First-principles data

With DFT (PBE), we obtain for an O atom occupying a F lattice site (OF) in RhF<sub>3</sub> (rhodium(III) fluoride) (R-3c) (4.17% O) a M<sub>tot</sub> per cell of 1 Bohr magnetons and a maximum spin magnetic moment on a single atom of 0.358 Bohr magnetons.
With DFT (PBE), we obtain for the (111) surface of Pd (Fm-3m) (6.8 Å film) an average DOS within approximately ±0.2 eV of the Fermi level of 2.522 states/eV per atom.
Calculations on MgCoNi<sub>2</sub>C (P4/mmm) with DFT (PBEsol) yield a volume of 11 Å^3/atom.
Calculations on SrZrAl<sub>2</sub>Ge<sub>2</sub> (Imm2) with DFT (PBE) yield a lattice parameter a of 4.133 Å, a unit-cell edge length b of 4.247 Å, a cell parameter along the c axis of 14.64 Å, a D<sub>calc</sub> of 4.885 g/cm^3, a mean distance to the closest neighbouring atom of 2.646 Å and a shortest nearest-neighbor distance of 2.355 Å.
With DFT (PBE), we obtain for YSc<sub>2</sub>InN<sub>4</sub> (I-4m2) a volume of 13 Å^3/atom.
With DFT (PBE), we obtain for the (10-10) surface of wurtzite indium monophosphide (14.3 Å film) an ionization energy of 5.1 eV. Experimentally, InP (F-43m) has an ionisation energy of 5.7 eV (photoemission threshold).
Calculations on the (0001) surface of α-quartz germanium(IV) oxide (9.5 Å film) with TPSS yield an ionization energy of 8.3 eV.
With rev-vdW-DF2, we obtain for Bi<sub>3</sub>SbS<sub>2</sub>Te<sub>4</sub> (Cm) a formation energy per atom of -0.3 eV/atom.